crystal  method  Debye temperature ΘD from the average sound velocity [K]  measured
half-Heusler MnNiSb  PBE  328.7  Debye temperature = 312 K (bulk value, inelastic neutron scattering)